First-principles data

Q: What does HSE06+D3(BJ) give for monoclinic Al<sub>4</sub>Se<sub>3</sub>S<sub>3</sub> [Cm, #8]?
A: The Voigt–Reuss–Hill shear modulus is 28.28 GPa, the Young's modulus (Voigt–Reuss–Hill average) is 71.27 GPa, the frequency of the highest optical mode at Γ in the computed cell is 525.4 1/cm, the ΔE<sub>mix</sub> vs. P3m1 Al<sub>2</sub>Se<sub>3</sub> and P3m1 Al<sub>2</sub>S<sub>3</sub> is 11.38 meV/atom and the Hill-averaged Poisson ratio is 0.260.

Task: estimate the MACE-MPA-0 (machine-learned potential) result for tetragonal Sc<sub>2</sub>RhPt [P4/mmm, #123].
Answer: Voigt–Reuss–Hill shear modulus 46.20 GPa, Young's modulus (Voigt–Reuss–Hill average) 124.4 GPa, c<sub>11</sub> 182.5 GPa, c<sub>12</sub> 108.9 GPa, c<sub>13</sub> 113.3 GPa and c<sub>33</sub> 181.2 GPa

Q: What does PET-OMat-S (machine-learned potential) give for trigonal Al<sub>4</sub>PAsSb<sub>2</sub> [P3m1, #156]?
A: The Voigt–Reuss–Hill shear modulus is 31.39 GPa, the Young's modulus (Voigt–Reuss–Hill average) is 79.84 GPa, the c<sub>11</sub> is 101.2 GPa, the c<sub>12</sub> is 38.81 GPa, the c<sub>13</sub> is 31.37 GPa and the c<sub>33</sub> is 119.7 GPa.

Task: estimate the PET-OMat-S+D3(BJ) (machine-learned potential) result for monoclinic BiPTe<sub>2</sub>I<sub>2</sub> [Pm, #6].
Answer: Voigt–Reuss–Hill shear modulus 8.83 GPa, Young's modulus (Voigt–Reuss–Hill average) 22.96 GPa and Hill-averaged Poisson ratio 0.300

Task: estimate the SevenNet-0 (machine-learned potential) result for NiAu4Cu2 [I4/mmm].
Answer: Voigt–Reuss–Hill shear modulus 27.15 GPa, Young's modulus (Voigt–Reuss–Hill average) 76.05 GPa, c<sub>11</sub> 179.9 GPa, c<sub>12</sub> 116.4 GPa, c<sub>13</sub> 116.6 GPa and c<sub>33</sub> 124.9 GPa

Q: What does SevenNet-0 (machine-learned potential) give for V3TaN [Pm-3m]?
A: The Voigt–Reuss–Hill shear modulus is 17.46 GPa, the Young's modulus (Voigt–Reuss–Hill average) is 51.43 GPa, the c<sub>11</sub> is 414.3 GPa, the c<sub>12</sub> is 265.4 GPa, the c<sub>44</sub> is 2.30 GPa and the Hill-averaged Poisson ratio is 0.473.

Task: estimate the MACE-MPA-0 (machine-learned potential) result for Hg2SiSe4 [I-4].
Answer: Voigt–Reuss–Hill shear modulus 15.00 GPa, Young's modulus (Voigt–Reuss–Hill average) 38.56 GPa, c<sub>11</sub> 47.61 GPa, c<sub>12</sub> 28.49 GPa, c<sub>13</sub> 21.27 GPa and c<sub>33</sub> 37.04 GPa

Q: What does MACE-MPA-0 (machine-learned potential) give for trigonal Sc<sub>6</sub>Sn<sub>2</sub>N [P-3m1, #164]?
A: The Voigt–Reuss–Hill shear modulus is 47.88 GPa, the Young's modulus (Voigt–Reuss–Hill average) is 116.6 GPa, the c<sub>11</sub> is 143.2 GPa, the c<sub>12</sub> is 41.79 GPa, the c<sub>13</sub> is 26.43 GPa and the c<sub>33</sub> is 144.8 GPa.